First-principles data

initially clean Si(100)-p(2×2) (asymmetric dimers) with 6.8 Br/nm² added, recoil ejection of SiBr from the surface, kick along the outward normal to the group SiBr as a whole, which has 3 Si-Si bonds to the surface and whose Si lies 2.10 Å below the highest atom, 1.18 nm² cell at 0 K by r²SCAN molecular dynamics (remark: this method missed its lab check on differences between elements' cohesive energies; a weaker kick already tears the group apart; the threshold for a recoil of one of its atoms alone could be quite different) -> minimum recoil kinetic energy needed to escape the surface 16.1 eV, recoil-threshold to frozen-atom-removal energy ratio 2.59